{"compound": "Pd3Ru", "space_group": "Pm-3m, #221", "method": "TM", "V/N [Å^3/atom]": 14}